Simulation summary

crystal & symmetry & method & remark & highest-frequency Γ mode without LO–TO splitting [cm-1] \\
\hline
Sn₈CSi & I4̄, No. 82 & PET-OMAD-S (machine-learned potential) & without LO-TO splitting & 498 \\